Simulation summary

At the r2SCAN+rVV10 level, wurtzite-structure Zn$_{0.67}$Mg$_{0.33}$O with 4.17% cation-site occupancy by hafnium and 4.17% charge-compensating metal-site vacancies (σ = 0, single SQS configuration, Zn$_{28}$Mg$_{16}$Hf$_{2}$O$_{48}$) shows a mean internal coordinate u of 0.4108.